Calculated properties

Formula	Case	Theory	Result
the reactant complex of the gas-phase ligand exchange Cu(acac)2 + AlI3 → Cu(acac)I + Al(acac)I2	doublet; acac: acetylacetonate	ωB97X-D3(BJ)	r_Cu–O (bond cleaved in the reaction) 1.98 angstrom; copper-oxygen bond order from Mayer analysis for the bond that the reaction breaks 0.84; r_Al–I (bond cleaved in the reaction) 2.51 angstrom; aluminum-iodine bond order from Mayer analysis for the bond that the reaction breaks 0.98; r(Cu–I) for the bond made in the reaction 2.93 angstrom; Mayer bond index of the Cu-I bond that the reaction creates 0.25
transition state of the gas-phase ligand exchange Cu(P(CH3)3)(acac) + Al(CH3)3 → Cu(P(CH3)3)(CH3) + Al(acac)(CH3)2	singlet path; acac: acetylacetonate	ωB97X-D3(BJ)	Cu···O separation in the bond undergoing cleavage 2.86 angstrom; bond order (Mayer) of the Cu–O bond undergoing cleavage 0.00; Al···C separation in the bond undergoing cleavage 2.37 angstrom; bond order (Mayer) of the Al–C bond undergoing cleavage 0.39; d(Cu–C) of the forming bond 1.95 angstrom; Mayer bond order of the incipient Cu···C bond 0.90